DFT results

## formation of 2 NH₂* from N₂H₄* on Ru(101̄5) at a precoverage of 8.9 NH nm⁻², simulation cell of 1.35 nm² in the surface plane
optB88-vdW//rev-vdW-DF2 results
remark: the same calculation in rev-vdW-DF2 missed its lab check on clean surfaces' barriers; the layer rearranges into a higher form than its reference, and a lower one may exist
intrinsic activation energy of the surface step, from the adsorbed reactant: 0.60 eV
activation barrier for the back reaction starting from separately adsorbed products: 2.73 eV
change in transition-state energy from the clean surface, with both energies relative to the gas: 1.30 eV

## the reaction Ir(acac)(CO)2* → Ir(CH3C(O)CC(CH3)O)(CO)2* + H* on Ir(211) precovered with 4.4 Al per nm², 1.82 nm² cell, acac: acetylacetonate
rev-vdW-DF2 results
remark: this method missed its lab check on clean surfaces' barriers; an adsorbed state may be short-lived; only an estimate, as no saddle converged
intrinsic activation energy of the surface step, from the adsorbed reactant: 0.10 eV

## the reaction MoOI* → MoI* + O* on Si-terminated Mo5Si3(110)
RPBE//rev-vdW-DF2 results
intrinsic activation energy of the surface step, from the adsorbed reactant: 0.42 eV

## cleavage of COH* into OH* and C* on Al/Cu-terminated θ-CuAl₂(101)
optB88-vdW//rev-vdW-DF2 results
remark: the same calculation in rev-vdW-DF2 missed its lab check
intrinsic activation energy of the surface step, from the adsorbed reactant: 0.10 eV

## the reaction CH3CHCH2* → CH3CHCH* + H* on Si-terminated CoSi2(111) precovered with 16.1 Si per nm², 1.12 nm² cell
r2SCAN+rVV10//rev-vdW-DF2 results
remark: the same calculation in rev-vdW-DF2 missed its lab check on clean surfaces' barriers; the barrier may be too high, as the path starts above the reactants' lowest state
intrinsic activation energy of the surface step, from the adsorbed reactant: 1.79 eV
activation barrier for the back reaction starting from separately adsorbed products: 1.45 eV
energy of the activated complex relative to the reactant in the gas phase: 0.29 eV
change in transition-state energy from the clean surface, with both energies relative to the gas: 0.51 eV

## reaction Rh(C2H4)2(acac)* → Rh(C2H4)(acac)* + C2H4* on Rh(111) precovered with 11.4 Al per nm², 1.57 nm² cell, acac: acetylacetonate
r2SCAN+rVV10//rev-vdW-DF2 results
remark: the same calculation in rev-vdW-DF2 missed its lab check on clean surfaces' barriers; the surface itself rearranges; it may split as it lands; the layer has a lower arrangement that the search missed; the barrier may be far too high, as the path may not begin at the reactant's lowest pose; the energy of spin polarization is rev-vdW-DF2's; the search may have missed a lower arrangement of the layer; the slab's lower magnetic state isn't used
intrinsic activation energy of the surface step, from the adsorbed reactant: 1.21 eV

## the reaction Al(CH3)ClF* → Al(CH3)F* + Cl* on Al-terminated D023-ZrAl3(110)
rev-vdW-DF2 results
remark: this method missed its lab check
intrinsic activation energy of the surface step, from the adsorbed reactant: 0.14 eV
energy of the activated complex relative to the reactant in the gas phase: -1.85 eV

## reaction Mo(CH2CHCH2)Cp(CO)2* → Mo(CH2CHCH2)(CO)2* + (Cp)* on Mo(110) precovered with 9.1 NH per nm², simulation cell of 1.75 nm² in the surface plane
optB88-vdW//rev-vdW-DF2 results
remark: the same calculation in rev-vdW-DF2 missed its lab check on clean surfaces' barriers; the layer has a lower arrangement that the search missed; the layer rearranges into a higher form than its reference, and a lower one may exist; a lower path may have been missed; DFT didn't follow the whole path
intrinsic activation energy of the surface step, from the adsorbed reactant: 2.82 eV
energy of the activated complex relative to the reactant in the gas phase: 0.13 eV